First-principles data

## restructured form of adsorbate-free C54-TiSi2(001) after adsorbing 15.3 N per nm², periodic surface cell, 1.57 nm² in area
r²SCAN+rVV10 results
remark: a rebuilt layer, which a real surface needn't reach; from a provisional projection
average ICOHP of intact back bonds to Si and Ti before modification, for surface Ti that bonds to 1 added N: -1.57 eV
⟨ICOHP⟩ after modification (intact back bonds to Si and Ti, surface Ti with 1 added N): -1.49 eV